DFT results

1. Pd2B (Pnnm, #58): r2SCAN meta-GGA highest mode slope 4.5 cm-1/GPa, highest mode Gruneisen parameter 1.44, least Gruneisen parameter of modes from 50 cm-1 1.1, bulk modulus 184 GPa
2. Ba2Cu(OH)6 (P2_1/c, #14): r2SCAN meta-GGA highest mode slope -8.0 cm-1/GPa, highest mode Gruneisen parameter -0.11, least Gruneisen parameter of modes from 50 cm-1 -0.24, bulk modulus 51 GPa
3. BaPd2As2 (I4/mmm): r2SCAN meta-GGA highest mode slope 5.2 cm-1/GPa, highest mode Gruneisen parameter 2.23, least Gruneisen parameter of modes from 50 cm-1 1.3, bulk modulus 82 GPa
4. ScAlCO (P63mc): r2SCAN meta-GGA highest mode slope 5.1 cm-1/GPa, highest mode Gruneisen parameter 1.14, least Gruneisen parameter of modes from 50 cm-1 0.4, bulk modulus 185 GPa
5. HfCuSi2 (P4/nmm, #129): r2SCAN meta-GGA highest mode slope 4.0 cm-1/GPa, highest mode Gruneisen parameter 1.59, least Gruneisen parameter of modes from 50 cm-1 1.12, bulk modulus 141 GPa
6. rock salt BaO: r2SCAN meta-GGA highest mode slope 7.9 cm-1/GPa, highest mode Gruneisen parameter 5.80, least Gruneisen parameter of modes from 50 cm-1 5.8, bulk modulus 76 GPa; vs lab value: bulk modulus 69 GPa (NaCl type, mean cation polyhedral modulus, equals crystal's by symmetry)
7. CuAl2AsSe2 (I-4m2, #119): r2SCAN meta-GGA highest mode slope 5.1 cm-1/GPa, highest mode Gruneisen parameter 0.91, least Gruneisen parameter of modes from 50 cm-1 -0.9, bulk modulus 73 GPa
8. CuIn3P2S2 (P-4m2): r2SCAN meta-GGA highest mode slope 5.6 cm-1/GPa, highest mode Gruneisen parameter 1.15, least Gruneisen parameter of modes from 50 cm-1 -1.1, bulk modulus 70 GPa